Calculated properties

| crystal | space group | system | theory | remark | result | lab value |
|---|---|---|---|---|---|---|
| fluorite-type PbF$_{2}$ | - | - | r2SCAN meta-GGA | - | calculated E$_{g}$ (direct) 5.07 eV | band gap = 5.0 eV (cubic) |
| SrSiF6 | R-3 | - | PBE0 | - | mean atomic volume 16.3 Å^3/atom | - |
| In$_{3}$GaO$_{6}$ | Ia$\bar{3}$ | - | r2SCAN meta-GGA | - | mean atomic volume 12.3 Å^3/atom | - |
| VWB$_{2}$ | I4$_{1}$md | - | r2SCAN meta-GGA | - | magnetic moment per atom 0.00 μB per atom | - |
| CuMgGe$_{3}$N$_{5}$ | Cmcm | - | r2SCAN meta-GGA | - | ΔE$_{f}$ -0.09 eV per atom | - |
| MnGaB | Pmmm | - | r2SCAN meta-GGA | - | ΔE$_{f}$ -0.23 eV per atom | - |
| Fe3CoB3 | Cmcm | - | r2SCAN meta-GGA | - | density ρ 7.11 g/cc; ΔE vs. competing phases 58 meV per atom; cohesive energy 5.53 eV per atom; DOS at E$_{F}$ 0.55 per eV per atom | - |
| Hf$_{4}$NiB | P4/mcc | - | r2SCAN meta-GGA | - | density ρ 12.88 g/cc; ΔE vs. competing phases 109 meV per atom; cohesive energy 6.37 eV per atom; DOS at E$_{F}$ 0.71 per eV per atom | - |
| NbIrCu(013) | Pnma | - | r2SCAN meta-GGA | - | surface energy σ 2.51 J/m2 | - |
| WCuSi$_{2}$ | C2/m | - | r2SCAN meta-GGA | - | density ρ 9.74 g/cc; ΔE vs. competing phases 29 meV per atom; cohesive energy 5.50 eV per atom; DOS at E$_{F}$ 0.17 per eV per atom | - |
| Cu2Ni2O5 | C2/m | - | r2SCAN+U | - | density ρ 6.28 g/cc; ΔE vs. competing phases 89 meV per atom | - |
| Ti$_{3}$Mo$_{2}$Mn$_{4}$Al$_{3}$C$_{6}$ | Cmcm | - | DFT (PBEsol) | - | density ρ 6.12 g/cc; ΔE vs. competing phases -11 meV per atom; DOS at E$_{F}$ 0.37 per eV per atom | - |
| MgV$_{3}$O$_{9}$ | C2/c | - | r2SCAN meta-GGA | the magnetic order is undecided | maximum on-site magnetic moment 0.32 Bohr magnetons; saturation magnetization 0.06 T; energetic preference for ferromagnetism over the lowest-lying alternative ordering 2 meV per magnetic atom | - |
| VCrCo2Si2 | P21/m | - | r2SCAN+Gutzwiller | - | Gutzwiller mass enhancement m*/m 1.16 | - |
| AlGe$_{5}$ | Pmm2 | - | r2SCAN meta-GGA | - | ΔE$_{f}$ 0.02 eV per atom | - |
| Bi$_{2}$CuCoO$_{6}$ | P1 | - | r2SCAN+U+rVV10 | - | mean atomic volume 11.8 Å^3/atom | - |
| Er(OH)Se | Pnma | - | r2SCAN+rVV10 | - | density ρ 6.94 g/cc; ΔE vs. competing phases -11 meV per atom | - |
| Cu$_{2}$TaO$_{4}$ | P$\bar{1}$ | - | r2SCAN meta-GGA | - | mean atomic volume 13.2 Å^3/atom | - |
| Co13Ir2Pd2B2 | P2/m | - | r2SCAN meta-GGA | - | maximum on-site magnetic moment 2.11 Bohr magnetons; saturation magnetization 1.42 T; magnitude of the spin polarization at the Fermi level 62 %; energetic preference for ferromagnetism over the lowest-lying alternative ordering 44 meV per magnetic atom | - |
| Ti$_{3}$O | P6$_{3}$/mmc | - | r2SCAN meta-GGA | - | ΔE$_{f}$ -1.42 eV per atom | - |
| Ba3Sc4O9 | P-31c | (10-10) surface | r2SCAN meta-GGA | - | surface energy σ 1.15 J/m2 | - |
| Sc$_{2}$Ir$_{2}$B | Pmc2$_{1}$ | - | r2SCAN meta-GGA | - | density ρ 11.18 g/cc; ΔE vs. competing phases 85 meV per atom; cohesive energy 6.64 eV per atom; DOS at E$_{F}$ 0.24 per eV per atom | - |
| Ca2Fe3O7 | P21 | - | r2SCAN, by a search for non-collinear orders | - | total magnetization from a noncollinear calculation 0.00 μB per formula unit | - |
| ReN | P-3m1 | - | r2SCAN meta-GGA | - | density ρ 16.34 g/cc; ΔE vs. competing phases 177 meV per atom; cohesive energy 6.06 eV per atom; DOS at E$_{F}$ 0.39 per eV per atom | - |